DFT results

formula & space group & system & method & remark & result & experiment \\
\hline
SiO$_2$ & Ia$\bar{3}$d & (111) plane strained biaxially by -0.75% & DFT-PBEsol & - & calculated energy band gap 5.70 eV & unstrained SiO2 (amorphous, fused silica): band gap = 9.0 eV (298 K) \\
BiS & P$\bar{3}$m1 & strained +2.4% in shear between [1$\bar{1}$00] and [0001] & DFT-r2SCAN & doubtful & density of states within about 0.4 eV of the Fermi energy 0.136 states/eV per atom & - \\
cinnabar-type CdTe & - & strained +3.6% in shear between [11$\bar{2}$0] and [0001] & HSE12s & - & calculated energy band gap 1.11 eV & unstrained CdTe (zinc blende, F-43m): band gap = 1.47 eV (298 K) \\
Ga$_2$O$_3$ & Pnma & lattice parameters set to Sc$_2$O$_3$ values & DFT-HSE06 & - & calculated minimum direct band gap 2.699 eV & unstrained Ga2O3 (β, monoclinic, C2/m): smallest direct gap = 4.76 eV \\